compound; space group; case; theory; remark; E_bind (> 0 attractive, < 0 repulsive) [eV]
Cu; Fm-3m; substitutional Si-P pair (both on Cu sites), supercell of 108 sites, pair distance 3.70 Å, ideal sites 3.57 Å apart, 4 shared host neighbours; RPBE on rescaled r²SCAN geometries; "the same calculation in r2SCAN missed its lab check on indium's pairs in Cu and Ag; may not be converged with the k-mesh"; 0.022